Calculated properties

## ordered Hf0.25Zr0.75O2 (P-4m2)
GGA-PBEsol results
a-axis lattice constant: 3.580 Å
lattice parameter c: 10.34 Å
crystallographic density Dx: 7.272 g/cm3
mean nearest-neighbor separation: 2.072 Å
minimum distance from O to its nearest neighbors: 2.068 Å
longest O bond length in the first coordination shell: 2.074 Å

## CsAuAgCl3 (Ama2)
r²SCAN results
remark: doubtful
hole conductivity effective mass (directional harmonic mean): 2.866 m_0

## ScRu (Pm-3m), on the lattice of TiRu
GGA-PBEsol results
mean nearest-neighbor separation: 2.637 Å
⟨d⟩ from the Sc site to its 8 NNs: 2.637 Å

## InGaSe2, sheet
GLLB-SC results
conduction-band effective mass: 0.18 m_0

## Heusler FeCo2In (Fm-3m), at 9 GPa
GGA-PBE results
magnetization M: 1.3 μB/atom

## Ru2PtAgAl (I4mm), +1.5% uniaxial strain along [110]
GGA-PBEsol results
mean lateral strain ε_lat: -0.536 %

## CdHgMg2Se4 (Pmm2)
GGA-PBE results
heat of formation: -0.8 eV/atom

## K2CoSe2 (Ibam), spins alternating (001) planes
GGA-PBEsol results
magnetization M: 0.0 μB/atom